Relaxed structures from a DFT study of Cu(CF3C(O)CC(CF3)O)(cod) adsorbed on Al/Cu-terminated θ-CuAl2(101)

They can include metastable forms and reference structures, such as a clean host or a free molecule. Learned potentials proposed many of the starting structures, and made any amorphous part.

A slab (Al64C13Cu33F6H12O2), relaxed in rev-vdW-DF2 with the first 40 atoms held:
130
Lattice="14.366 0 0 -5.9777 13.0633 0 0 0 25" pbc="T T F"
Al 4.841 0.175 6
Al 9.481 1.808 6
Al -0.245 3.441 6
Al 4.395 5.074 6
Al 9.035 6.707 6
Al -0.691 8.339 6
Al 3.949 9.972 6
Al 8.589 11.605 6
Cu 0.677 1.055 6.348
Cu 5.317 2.688 6.348
Cu 9.958 4.321 6.348
Cu 0.232 5.954 6.348
Cu 4.872 7.587 6.348
Cu 9.512 9.22 6.348
Cu -0.214 10.852 6.348
Cu 4.426 12.485 6.348
Al 12.49 0.901 6.696
Al 2.764 2.534 6.696
Al 7.404 4.167 6.696
Al -2.322 5.8 6.696
Al 2.318 7.433 6.696
Al 6.958 9.066 6.696
Al -2.768 10.699 6.696
Al 1.872 12.332 6.696
Al 7.045 1.556 7.896
Al 11.685 3.189 7.896
Al 1.959 4.822 7.896
Al 6.599 6.455 7.896
Al -3.127 8.088 7.896
Al 1.513 9.721 7.896
Al 6.153 11.353 7.896
Al -3.573 12.986 7.896
Cu 4.492 1.402 8.244
Cu 9.132 3.035 8.244
Cu -0.594 4.668 8.244
Cu 4.046 6.301 8.244
Cu 8.686 7.934 8.244
Cu -1.04 9.567 8.244
Cu 3.6 11.2 8.244
Cu 8.24 12.833 8.244
Al 10.046 0.651 8.577
Al 0.301 2.279 8.583
Al 4.948 3.913 8.591
Al 9.575 5.547 8.578
Al -0.13 7.176 8.589
Al 4.473 8.815 8.598
Al 9.152 10.439 8.578
Al -0.573 12.069 8.599
Al 2.748 2.473 9.747
Al -2.352 5.746 9.749
Al 6.928 9.023 9.728
Al 1.873 12.305 9.704
Al 12.464 0.85 9.753
Al 7.383 4.123 9.758
Al 2.29 7.413 9.822
Al -2.791 10.633 9.763
Cu 3.644 0.087 10.144
Cu 8.277 1.732 10.14
Cu -1.464 3.357 10.147
Cu 7.794 6.635 10.132
Cu -1.909 8.244 10.144
Cu 7.4 11.535 10.128
Cu 3.19 5.014 10.156
Cu 2.766 9.874 10.252
Al 5.726 1.536 10.493
Al 10.341 3.139 10.492
Al 0.625 4.77 10.488
Al 9.9 8.054 10.501
Al 0.187 9.646 10.494
Al 4.842 11.283 10.533
Al -4.878 12.943 10.5
Al 5.201 6.555 10.604
Al 0.227 2.184 11.63
Al 4.884 3.86 11.625
Al 9.46 5.476 11.647
Al 9.123 10.388 11.637
Al -0.634 12.015 11.622
Al 9.955 0.555 11.658
Al -0.278 7.055 11.653
Al 4.456 8.864 11.944
Cu 7.426 0.384 12.007
Cu 12.058 1.972 12.027
Cu 2.35 3.56 11.992
Cu 6.955 5.267 12.02
Cu -2.796 6.859 12.024
Cu 6.659 10.166 11.998
Cu -3.158 11.761 12.027
Cu 1.773 8.487 12.182
Al 7.412 2.88 12.349
Al 11.92 4.457 12.312
Al 2.292 6.06 12.298
Al 7.066 7.783 12.325
Al 1.898 11.093 12.257
Al 6.537 12.66 12.334
Al 2.764 1.19 12.352
Al -2.762 9.356 12.36
O 4.298 9.353 13.72
H -0.222 4.629 13.797
C 1.966 9.819 13.924
Cu 0.83 7.001 14.104
C 3.256 9.694 14.418
H 3.054 4.432 14.735
H -1.556 6.335 14.713
C 0.762 9.834 14.725
C 0.059 4.987 14.797
O 0.022 8.827 14.822
F -0.941 11.514 14.857
H 1.137 3.166 14.992
C -0.72 5.978 15.331
H 3.447 6.688 15.349
C 0.215 11.095 15.437
F 1.083 12.127 15.409
C 1.063 4.126 15.529
C 2.496 4.707 15.645
C 2.59 6.198 15.824
C 3.676 10.016 15.856
F 4.379 11.173 15.873
F 4.468 9.049 16.374
H 0.667 3.89 16.527
H 3.018 4.202 16.479
C 1.795 6.953 16.614
C -0.705 6.51 16.736
H -1.054 7.554 16.706
H 2.01 8.017 16.699
F 2.624 10.17 16.7
F -0.068 10.813 16.728
H -1.456 5.956 17.33
C 0.66 6.45 17.46
H 0.865 5.429 17.807
H 0.589 7.077 18.363

A slab (Al64C13Cu33F6H12O2), relaxed in rev-vdW-DF2 with the first 40 atoms held:
130
Lattice="14.366 0 0 -5.9777 13.0633 0 0 0 25" pbc="T T F"
Al 4.841 0.175 6
Al 9.481 1.808 6
Al -0.245 3.441 6
Al 4.395 5.074 6
Al 9.035 6.707 6
Al -0.691 8.339 6
Al 3.949 9.972 6
Al 8.589 11.605 6
Cu 0.677 1.055 6.348
Cu 5.317 2.688 6.348
Cu 9.958 4.321 6.348
Cu 0.232 5.954 6.348
Cu 4.872 7.587 6.348
Cu 9.512 9.22 6.348
Cu -0.214 10.852 6.348
Cu 4.426 12.485 6.348
Al 12.49 0.901 6.696
Al 2.764 2.534 6.696
Al 7.404 4.167 6.696
Al -2.322 5.8 6.696
Al 2.318 7.433 6.696
Al 6.958 9.066 6.696
Al -2.768 10.699 6.696
Al 1.872 12.332 6.696
Al 7.045 1.556 7.896
Al 11.685 3.189 7.896
Al 1.959 4.822 7.896
Al 6.599 6.455 7.896
Al -3.127 8.088 7.896
Al 1.513 9.721 7.896
Al 6.153 11.353 7.896
Al -3.573 12.986 7.896
Cu 4.492 1.402 8.244
Cu 9.132 3.035 8.244
Cu -0.594 4.668 8.244
Cu 4.046 6.301 8.244
Cu 8.686 7.934 8.244
Cu -1.04 9.567 8.244
Cu 3.6 11.2 8.244
Cu 8.24 12.833 8.244
Al 10.029 0.639 8.592
Al 0.314 2.273 8.59
Al 4.968 3.908 8.591
Al 9.555 5.535 8.583
Al -0.165 7.169 8.601
Al 4.515 8.809 8.598
Al 9.131 10.437 8.591
Al -0.576 12.086 8.587
Al 12.472 0.83 9.726
Al -2.787 10.687 9.713
Al 2.756 2.498 9.754
Al 7.371 4.127 9.797
Al -2.442 5.77 9.771
Al 2.297 7.386 9.754
Al 6.958 9.01 9.762
Al 1.858 12.284 9.775
Cu 3.633 0.114 10.143
Cu 8.282 1.735 10.135
Cu -1.453 3.356 10.135
Cu 3.221 4.996 10.148
Cu 2.727 9.891 10.142
Cu 7.378 11.526 10.143
Cu 7.849 6.608 10.163
Cu -1.913 8.254 10.179
Al 0.735 4.807 10.421
Al 5.74 1.516 10.501
Al 5.297 6.4 10.501
Al 9.896 8.054 10.516
Al 0.177 9.725 10.512
Al 4.821 11.329 10.5
Al -4.908 12.954 10.508
Al 10.359 3.243 10.584
Al 9.961 0.589 11.635
Al 0.284 2.227 11.61
Al 4.922 3.83 11.629
Al 4.416 8.743 11.621
Al -0.158 7.16 11.659
Al 9.058 10.389 11.68
Al -0.676 12.024 11.681
Al 9.518 5.475 11.838
Cu 12.1 1.897 11.948
Cu 7.434 0.346 12.039
Cu 2.386 3.633 12.041
Cu 1.904 8.52 12.04
Cu 6.519 10.141 12.01
Cu -3.214 11.832 12.023
Al -1.42 4.761 12.107
Cu 6.988 5.265 12.135
Cu -2.739 6.952 12.136
Al -2.699 9.503 12.245
Al 7.491 2.855 12.328
Al 2.431 6.151 12.345
Al 6.935 7.763 12.288
Al 2.804 1.249 12.35
Al 1.858 11.017 12.366
Al 6.492 12.6 12.378
O 12.265 4.183 13.666
C 10.822 6.089 13.819
C 11.426 4.961 14.325
Cu 7.244 6.514 14.361
H 4.813 8.282 14.519
H 4.271 5.202 14.565
C 10.237 7.114 14.643
O 9.051 7.511 14.68
H 6.382 4.119 14.818
F -3.109 9.228 15.206
H 6.867 9.123 15.316
C 5.229 7.824 15.424
C 6.177 4.979 15.463
F 10.349 3.249 15.559
C 4.722 5.338 15.566
F -1.931 7.435 15.643
C -3.188 7.924 15.59
C 11.126 4.359 15.692
H 3.332 6.958 15.853
C 6.414 8.294 15.873
H 8.167 4.886 16.131
C 4.393 6.76 16.074
H 4.217 4.595 16.213
C 7.22 5.421 16.246
F 12.254 3.991 16.332
F 10.457 5.214 16.509
F 10.685 7.925 16.85
H 8.195 8.183 17.007
C 7.149 7.868 17.115
H 4.498 6.808 17.166
C 7.117 6.351 17.436
H 6.207 6.104 18.002
H 6.752 8.422 17.986
H 7.962 6.137 18.108

A slab (Al64C13Cu33F6H12O2), relaxed in rev-vdW-DF2 with the first 40 atoms held:
130
Lattice="14.366 0 0 -5.9777 13.0633 0 0 0 25" pbc="T T F"
Al 4.841 0.175 6
Al 9.481 1.808 6
Al -0.245 3.441 6
Al 4.395 5.074 6
Al 9.035 6.707 6
Al -0.691 8.339 6
Al 3.949 9.972 6
Al 8.589 11.605 6
Cu 0.677 1.055 6.348
Cu 5.317 2.688 6.348
Cu 9.958 4.321 6.348
Cu 0.232 5.954 6.348
Cu 4.872 7.587 6.348
Cu 9.512 9.22 6.348
Cu -0.214 10.852 6.348
Cu 4.426 12.485 6.348
Al 12.49 0.901 6.696
Al 2.764 2.534 6.696
Al 7.404 4.167 6.696
Al -2.322 5.8 6.696
Al 2.318 7.433 6.696
Al 6.958 9.066 6.696
Al -2.768 10.699 6.696
Al 1.872 12.332 6.696
Al 7.045 1.556 7.896
Al 11.685 3.189 7.896
Al 1.959 4.822 7.896
Al 6.599 6.455 7.896
Al -3.127 8.088 7.896
Al 1.513 9.721 7.896
Al 6.153 11.353 7.896
Al -3.573 12.986 7.896
Cu 4.492 1.402 8.244
Cu 9.132 3.035 8.244
Cu -0.594 4.668 8.244
Cu 4.046 6.301 8.244
Cu 8.686 7.934 8.244
Cu -1.04 9.567 8.244
Cu 3.6 11.2 8.244
Cu 8.24 12.833 8.244
Al 9.111 10.466 8.549
Al 10.035 0.656 8.615
Al 0.317 2.292 8.569
Al 4.987 3.898 8.646
Al 9.576 5.544 8.575
Al -0.156 7.181 8.586
Al 4.45 8.817 8.577
Al -0.63 12.071 8.577
Al 12.491 0.888 9.729
Al 2.297 7.363 9.712
Al 6.917 8.989 9.688
Al -2.814 10.657 9.737
Al 1.834 12.287 9.651
Al 2.736 2.483 9.763
Al 7.42 4.129 9.845
Al -2.352 5.753 9.753
Cu 3.606 0.109 10.131
Cu -1.458 3.368 10.148
Cu 3.201 4.985 10.147
Cu 7.815 6.64 10.132
Cu -1.925 8.259 10.125
Cu 8.29 1.732 10.23
Cu 2.728 9.932 10.235
Cu 7.34 11.601 10.233
Al 5.707 1.502 10.529
Al 10.351 3.163 10.539
Al 0.639 4.759 10.487
Al 5.274 6.492 10.539
Al 9.901 8.039 10.52
Al 0.148 9.74 10.51
Al 4.821 11.401 10.496
Al -4.919 13.019 10.515
Al 9.183 10.421 11.454
Al 0.238 2.237 11.712
Al 4.901 3.878 11.68
Al 9.491 5.518 11.666
Al -0.318 7.037 11.662
Al 4.222 8.615 11.701
Al -0.725 11.966 11.66
Cu 7.333 0.162 11.89
Al 9.916 0.744 11.928
Cu 1.697 8.429 11.903
Cu 6.72 9.967 11.87
Cu 12.123 1.999 12.023
Cu 2.362 3.608 12.037
Cu 6.958 5.324 12.041
Cu -2.784 6.901 12.037
Cu -3.192 11.806 12.027
Al 2.78 1.231 12.35
Al 2.226 6.08 12.324
Al -2.689 9.421 12.33
Al 7.393 2.858 12.392
Al 12.07 4.519 12.35
Al 2.674 11.182 12.428
Al 6.403 12.689 12.48
Al 6.623 7.552 12.885
C 4.394 9.34 13.66
C 5.89 9.333 13.696
O 3.714 10.575 13.726
H 10.075 2.559 13.764
Cu 8.669 0.226 13.915
C 6.726 10.442 13.952
O 6.367 11.756 14.02
C 8.033 2.829 14.349
C 9.342 2.057 14.421
H 8.264 3.916 14.441
F 8.568 8.953 14.442
H 5.733 0.986 14.456
F 8.98 11.108 14.477
C 8.02 10.18 14.711
F 4.338 7.195 14.752
F 2.522 8.421 14.843
C 3.879 8.487 14.811
H 6.099 3.238 15.203
H 0.768 12.032 15.249
C 6.317 1.122 15.388
C 6.93 2.532 15.381
C 1.243 12.981 15.524
H 11.003 1.37 15.58
C 10.024 1.841 15.773
F 4.261 8.971 16.027
F 7.774 10.209 16.045
H 2.939 11.901 16.136
C 2.491 12.902 16.084
H 5.564 1.066 16.199
H 10.237 2.818 16.252
H 7.302 2.784 16.388
C 9.228 0.954 16.762
H 8.532 1.569 17.348
H 9.93 0.508 17.482

A slab (Al64C13Cu33F6H12O2), relaxed in rev-vdW-DF2 with the first 40 atoms held:
130
Lattice="14.366 0 0 -5.9777 13.0633 0 0 0 25" pbc="T T F"
Al 4.841 0.175 6
Al 9.481 1.808 6
Al -0.245 3.441 6
Al 4.395 5.074 6
Al 9.035 6.707 6
Al -0.691 8.339 6
Al 3.949 9.972 6
Al 8.589 11.605 6
Cu 0.677 1.055 6.348
Cu 5.317 2.688 6.348
Cu 9.958 4.321 6.348
Cu 0.232 5.954 6.348
Cu 4.872 7.587 6.348
Cu 9.512 9.22 6.348
Cu -0.214 10.852 6.348
Cu 4.426 12.485 6.348
Al 12.49 0.901 6.696
Al 2.764 2.534 6.696
Al 7.404 4.167 6.696
Al -2.322 5.8 6.696
Al 2.318 7.433 6.696
Al 6.958 9.066 6.696
Al -2.768 10.699 6.696
Al 1.872 12.332 6.696
Al 7.045 1.556 7.896
Al 11.685 3.189 7.896
Al 1.959 4.822 7.896
Al 6.599 6.455 7.896
Al -3.127 8.088 7.896
Al 1.513 9.721 7.896
Al 6.153 11.353 7.896
Al -3.573 12.986 7.896
Cu 4.492 1.402 8.244
Cu 9.132 3.035 8.244
Cu -0.594 4.668 8.244
Cu 4.046 6.301 8.244
Cu 8.686 7.934 8.244
Cu -1.04 9.567 8.244
Cu 3.6 11.2 8.244
Cu 8.24 12.833 8.244
Al 10.04 0.646 8.591
Al 0.304 2.281 8.586
Al 4.915 3.91 8.571
Al 9.592 5.554 8.585
Al -0.141 7.179 8.585
Al 4.521 8.8 8.627
Al 9.152 10.455 8.581
Al -0.594 12.07 8.582
Al 7.368 4.121 9.693
Al 6.983 9.069 9.738
Al -2.792 10.658 9.742
Al 1.844 12.27 9.742
Al 12.48 0.862 9.769
Al 2.728 2.475 9.774
Al -2.346 5.766 9.755
Al 2.287 7.379 9.768
Cu 8.267 1.734 10.146
Cu -1.46 3.371 10.149
Cu 3.164 4.993 10.149
Cu -1.915 8.262 10.128
Cu 2.725 9.887 10.142
Cu 3.623 0.093 10.152
Cu 7.834 6.645 10.155
Cu 7.421 11.536 10.184
Al 5.696 1.508 10.521
Al 10.349 3.189 10.517
Al 0.622 4.797 10.517
Al 5.252 6.408 10.512
Al 0.177 9.683 10.504
Al 4.78 11.402 10.457
Al 9.862 8.202 10.575
Al -4.901 12.903 10.563
Al 0.23 2.209 11.639
Al 4.841 3.836 11.633
Al 9.541 5.526 11.608
Al 4.387 8.743 11.65
Al 9.955 0.622 11.657
Al -0.229 7.119 11.664
Al -0.668 11.995 11.655
Cu 6.979 5.214 11.934
Cu 6.376 10.207 11.921
Cu 7.425 0.314 11.997
Cu 12.057 2.009 12.039
Cu -2.754 6.92 12.029
Cu 1.873 8.506 12.036
Cu -3.192 11.772 12.038
Cu 2.329 3.613 12.05
Al 9.023 10.358 12.089
Al 7.017 7.815 12.217
Al 7.408 2.839 12.252
Al 12.061 4.527 12.339
Al -2.587 9.433 12.322
Al 6.489 12.679 12.346
Al 2.745 1.215 12.368
Al 2.311 6.121 12.369
Al 1.878 11.003 12.352
O 8.869 9.881 13.858
Cu 7.17 4.294 14.244
C 7.435 7.973 14.184
H 9.196 1.528 14.417
H 9.783 3.82 14.406
H 5.867 1.706 14.511
C 8.31 8.953 14.586
O 6.239 5.995 14.864
C 6.537 7.216 14.977
C 9.071 3.505 15.18
C 6.388 2.183 15.349
C 8.963 2.016 15.379
F 4.31 7.94 15.38
H 4.868 3.631 15.479
H 7.542 0.411 15.614
H 8.864 5.507 15.812
C 7.6 1.475 15.893
C 5.818 3.284 15.903
C 5.556 7.968 15.922
C 8.562 4.472 16.003
F 10.238 8.729 15.95
C 8.904 8.971 16.002
H 9.76 1.69 16.073
F 5.88 9.261 16.122
F 8.729 10.167 16.601
F 8.362 8.023 16.813
H 7.576 1.513 16.991
C 6.281 4.001 17.144
F 5.482 7.37 17.136
H 5.794 4.983 17.163
C 7.815 4.199 17.288
H 8.263 3.32 17.775
H 5.913 3.457 18.034
H 7.979 5.046 17.972

A slab (Al64C13Cu33F6H12O2), relaxed in rev-vdW-DF2 with the first 40 atoms held:
130
Lattice="14.366 0 0 -5.9777 13.0633 0 0 0 25" pbc="T T F"
Al 4.841 0.175 6
Al 9.481 1.808 6
Al -0.245 3.441 6
Al 4.395 5.074 6
Al 9.035 6.707 6
Al -0.691 8.339 6
Al 3.949 9.972 6
Al 8.589 11.605 6
Cu 0.677 1.055 6.348
Cu 5.317 2.688 6.348
Cu 9.958 4.321 6.348
Cu 0.232 5.954 6.348
Cu 4.872 7.587 6.348
Cu 9.512 9.22 6.348
Cu -0.214 10.852 6.348
Cu 4.426 12.485 6.348
Al 12.49 0.901 6.696
Al 2.764 2.534 6.696
Al 7.404 4.167 6.696
Al -2.322 5.8 6.696
Al 2.318 7.433 6.696
Al 6.958 9.066 6.696
Al -2.768 10.699 6.696
Al 1.872 12.332 6.696
Al 7.045 1.556 7.896
Al 11.685 3.189 7.896
Al 1.959 4.822 7.896
Al 6.599 6.455 7.896
Al -3.127 8.088 7.896
Al 1.513 9.721 7.896
Al 6.153 11.353 7.896
Al -3.573 12.986 7.896
Cu 4.492 1.402 8.244
Cu 9.132 3.035 8.244
Cu -0.594 4.668 8.244
Cu 4.046 6.301 8.244
Cu 8.686 7.934 8.244
Cu -1.04 9.567 8.244
Cu 3.6 11.2 8.244
Cu 8.24 12.833 8.244
Al 10.071 0.656 8.578
Al 0.324 2.266 8.621
Al 4.942 3.912 8.598
Al 9.596 5.55 8.579
Al -0.149 7.172 8.592
Al 4.48 8.817 8.602
Al 9.164 10.44 8.593
Al -0.597 12.08 8.58
Al 2.76 2.501 9.744
Al 7.368 4.138 9.736
Al 2.3 7.371 9.742
Al 1.827 12.336 9.748
Al 12.48 0.847 9.771
Al -2.341 5.727 9.772
Al 6.938 9.023 9.752
Al -2.766 10.642 9.835
Cu 8.301 1.753 10.095
Cu 3.194 5 10.149
Cu 7.818 6.63 10.136
Cu -1.909 8.246 10.149
Cu 7.385 11.526 10.148
Cu 3.655 0.087 10.202
Cu -1.436 3.35 10.152
Cu 2.719 9.934 10.218
Al 5.727 1.576 10.542
Al 10.388 3.149 10.502
Al 0.637 4.801 10.491
Al 5.255 6.443 10.532
Al 9.905 8.012 10.479
Al 0.15 9.752 10.512
Al 4.828 11.358 10.514
Al -4.879 12.934 10.531
Al 9.036 10.318 11.616
Al 9.971 0.595 11.705
Al 0.262 2.206 11.694
Al 9.496 5.448 11.68
Al -0.24 7.107 11.655
Al 4.423 8.773 11.671
Al -0.579 12.127 11.726
Al 4.864 3.917 11.771
Cu 7.5 0.474 12.011
Cu 12.093 1.973 12.045
Cu 2.319 3.639 12.013
Cu 6.98 5.298 12.025
Cu -2.764 6.824 12.035
Cu 1.877 8.454 11.974
Cu 6.518 10.157 12.032
Cu -3.252 11.704 12.083
Al 2.874 1.294 12.308
Al 7.66 2.971 12.262
Al 12.069 4.462 12.367
Al 2.292 6.095 12.375
Al 6.973 7.78 12.351
Al -2.895 9.26 12.385
Al 1.984 11.146 12.371
Al 6.532 12.65 12.372
Cu 5.602 1.862 13.172
C -1.013 11.732 13.655
O 3.774 0.766 13.754
O 1.059 10.55 13.774
C -2.321 12.368 13.847
C -0.116 10.944 14.319
H 5.716 4.128 14.706
F -4.546 12.604 14.665
H 7.404 2.512 15.02
C -3.3 12.11 14.979
C 5.402 3.162 15.124
F -3.457 10.788 15.234
C 6.381 2.214 15.279
H 3.394 3.866 15.272
F -0.683 9.031 15.615
H 3.577 2.153 15.68
C -0.239 10.322 15.703
H 7.061 0.26 15.789
C 4.051 3.14 15.776
H 5.306 0.464 15.932
C 6.27 0.961 16.097
F -2.974 12.72 16.151
F 0.96 10.28 16.336
F -1.088 10.983 16.514
C 4.185 3.502 17.291
H 5.12 4.07 17.446
C 6.412 1.286 17.619
H 3.365 4.183 17.562
H 6.967 2.234 17.735
H 7.03 0.506 18.086
C 4.144 2.296 18.196
C 5.087 1.357 18.335
H 3.221 2.167 18.769
H 4.87 0.523 19.009
